With PBE0-D3(BJ), we obtain for the gas-phase reaction Te(SiMe3)Cl → TeCl + SiMe3 (remark: spin-orbit coupling is treated only roughly) a bond dissociation enthalpy, ΔH_298 of 271.6 kJ mol⁻¹ and a reaction entropy change at 298 K, 1 bar of 156 J/(mol K). With ωB97M-V//PBE0-D3(BJ), we obtain for the gas-phase reaction SiMeF3 → SiF3 + Me a bond dissociation enthalpy, ΔH_298 of 435.6 kJ mol⁻¹, a ΔG (298 K, 1 bar) of 387 kJ mol⁻¹, a ΔG (500 K, 1 bar) of 354 kJ mol⁻¹ and a ΔG (700 K, 1 bar) of 321 kJ mol⁻¹. Calculations on the gas-phase reaction SiF3(acac) → SiF3 + acac (acac: acetylacetonato) with r2SCAN-D4//PBE0-D3(BJ) (remark: not checked against measurements) yield a bond dissociation enthalpy, ΔH_298 of 447.3 kJ mol⁻¹. Calculations on the gas-phase reaction TaCl2(OH)3 → TaCl(OH)3 + Cl with ωB97M(2)//PBE0-D3(BJ) yield a bond dissociation enthalpy, ΔH_298 of 419.9 kJ mol⁻¹. Calculations on the gas-phase reaction Zr(NMe2)3(NEtMe) → Zr(NMe2)3 + NEtMe with r2SCAN-D4//PBE0-D3(BJ) (remark: not checked against measurements) yield a bond dissociation enthalpy, ΔH_298 of 341.5 kJ mol⁻¹. With ωB97M-V//PBE0-D3(BJ), we obtain for the gas-phase reaction Be(NEtMe)2 → Be(NEtMe) + NEtMe (remark: not checked against measurements) a bond dissociation enthalpy, ΔH_298 of 442.3 kJ mol⁻¹, a ΔG (298 K, 1 bar) of 385 kJ mol⁻¹, a ΔG (500 K, 1 bar) of 344 kJ mol⁻¹ and a ΔG (700 K, 1 bar) of 303 kJ mol⁻¹. With r2SCAN-D4//PBE0-D3(BJ), we obtain for the gas-phase reaction Ti(NH2)3(NMe2) → Ti(NH2)2(NMe2) + NH2 (remark: not checked against measurements) a bond dissociation enthalpy, ΔH_298 of 360.9 kJ mol⁻¹. Calculations on the gas-phase reaction Ga(NMe2)2(OH) → Ga(NMe2)(OH) + NMe2 with PBE0-D3(BJ) (remark: not checked against measurements) yield a bond dissociation enthalpy, ΔH_298 of 285.3 kJ mol⁻¹ and a reaction entropy change at 298 K, 1 bar of 185 J/(mol K). Calculations on the gas-phase reaction BCl2(iPr-amd) → BCl2 + iPr-amd (iPr-amd: N,N'-diisopropylacetamidinato) with ωB97M-V//PBE0-D3(BJ) (remark: not checked against measurements) yield a bond dissociation enthalpy, ΔH_298 of 534.5 kJ mol⁻¹, a ΔG (298 K, 1 bar) of 475 kJ mol⁻¹, a ΔG (500 K, 1 bar) of 432 kJ mol⁻¹ and a ΔG (700 K, 1 bar) of 389 kJ mol⁻¹. Calculations on the gas-phase reaction HfCpBr3 → HfCpBr2 + Br with ωB97M(2)//PBE0-D3(BJ) (remark: not checked against measurements) yield a bond dissociation enthalpy, ΔH_298 of 422.7 kJ mol⁻¹. With CCSD(T)//PBE0-D3(BJ), we obtain for the gas-phase reaction CaH2 → CaH + H (remark: not checked against measurements) a bond dissociation enthalpy, ΔH_298 of 253.7 kJ mol⁻¹. Calculations on the gas-phase reaction PH2(tBu) → PH(tBu) + H with CCSD(T)//PBE0-D3(BJ) yield a bond dissociation enthalpy, ΔH_298 of 340.3 kJ mol⁻¹. With PBE0-D3(BJ), we obtain for the gas-phase reaction Fe(CO)4(NMe3) → Fe(CO)4 + NMe3 (remark: this method missed its lab check; a ground state's spin is unsure) a bond dissociation enthalpy, ΔH_298 of 100.1 kJ mol⁻¹ and a reaction entropy change at 298 K, 1 bar of 210 J/(mol K). Calculations on the gas-phase reaction P(NCO)3 → P(NCO)2 + NCO with PBE0-D3(BJ) (remark: not checked against measurements) yield a bond dissociation enthalpy, ΔH_298 of 347.4 kJ mol⁻¹ and a reaction entropy change at 298 K, 1 bar of 172 J/(mol K). Calculations on the gas-phase reaction Ti(CH2tBu)(NMe2)3 → Ti(NMe2)3 + CH2tBu with r2SCAN-D4//PBE0-D3(BJ) yield a bond dissociation enthalpy, ΔH_298 of 247.7 kJ mol⁻¹. Calculations on the gas-phase reaction LaFCl2 → LaCl2 + F with r2SCAN-D4//PBE0-D3(BJ) (remark: not checked against measurements) yield a bond dissociation enthalpy, ΔH_298 of 661.5 kJ mol⁻¹.